First-principles data

Calculations on a surface Al atom (bonded to 9 Al, and to Al of the adsorbate; level with the adsorbate-free surface's top heavy atom; one of 3 alike) beside the adsorbed product of the step AlMe2* → AlMe* + Me* (earlier: AlMe3 monomer dissociates at its bond to Me) on adsorbate-free Al(111) (surface coverage 0.91 nm⁻²) with r2SCAN on r2SCAN+rVV10 geometries (remark: the product may have lower forms) yield a ground-state Bader charge of Al of -0.13 e and a Bader atomic charge q(Al) in the core-hole final state, hole charge counted of -1.74 e.

With r2SCAN on r2SCAN+rVV10 geometries, we obtain for a surface Al atom (bonded to 5 O, and to F of the adsorbate; 0.9 Å below the adsorbate-free surface's top heavy atom) beside intact adsorbed WF6 on bare a-Al2O3 (surface coverage 0.90 nm⁻²) (remark: one small patch, and a learned potential made the glass; partly dissociated, with a bond stretched by over 18%; at best metastable, as a reacted form is lower) a ground-state Bader charge of Al of 2.52 e and a Bader atomic charge q(Al) in the core-hole final state, hole charge counted of 3.02 e.

With r2SCAN on r2SCAN+rVV10 geometries, we obtain for a surface Al atom (bonded to 3 N, and to C of the adsorbate; 1.8 Å below the adsorbate-free surface's top heavy atom) beside reacted GaMe3 (split into C2H6Ga (on Al and F) and CH3 (on Al)) on AlN(0001) with a 3:4 ratio of adsorbed F to top-layer Al (surface coverage 1.00 nm⁻²) (remark: the slab has an unscreened polarization field; other products may be lower) a ground-state Bader charge of Al of 2.40 e and a Bader atomic charge q(Al) in the core-hole final state, hole charge counted of 2.59 e.

Calculations on an Al atom (in CH3Al; bonded to C, and to 3 O of the surface) of the adsorbed product of the step O-H* + O-AlMe2* → (O)2AlMe* + CH4 (earlier: AlMe3 monomer binds at O-H and loses Me as CH4) on La2O3(0001) (hexagonal, hydroxylated, 10.0 OH/nm²) (surface coverage 0.83 nm⁻²) with r2SCAN on r2SCAN+rVV10 geometries (remark: one of several forms of this termination; the surface is metastable, as it has a lower form; the product may have lower forms; a little less sure, as it converged slowly) yield a Bader atomic charge q(Al) in the core-hole final state, hole charge counted of 2.72 e and an increase in the adsorbate's Bader electron population with the core hole (an overestimate of the charge transfer) of 0.41.